Calculated properties

| crystal | symmetry | system | method | remark | result |
|---|---|---|---|---|---|
| AgBi3S6 | P-1 | - | MACE-MPA-0 (machine-learned potential) | - | formation energy per atom -0.18 eV per atom |
| trigonal SnSeTe | P-3m1 | - | DFT-LDA | without LO-TO splitting | top zone-centre optical mode 182 cm-1 |
| tetragonal YZr2Cu | P4mm | - | MACE-MPA-0 (machine-learned potential) | - | lowest zone-centre optic mode frequency (negative when imaginary) 83.57 cm-1 |
| Mg3Mn3Se4Te2 | P3m1 | +3% biaxial strain in the (0001) plane | GGA-PBEsol | not the ground state | highest spin magnetic moment among all atomic sites 4.388 μ_B; strain energy per atom 10.26 meV/atom; average in-plane stress (tensile positive) 1.989 GPa |
| tetragonal Fe3Co4Ge | P4/mmm | - | PET-OMat-S (machine-learned potential) | - | V/N 11.7 Å³/atom |
| Cd4Mg2Se3STe2 | C2 | - | GGA-PBEsol | - | V/N 28.9 Å³/atom |
| monoclinic HfSnO4 | C2/c | +0.75% biaxial strain in the (100) plane | GGA-PBEsol | - | strain energy per atom 1.605 meV/atom; average in-plane stress (tensile positive) 2.998 GPa |
| tetragonal AgZnAsS4 | I-4 | - | GGA-PBEsol | - | Debye temperature (elastic) 277.3 K |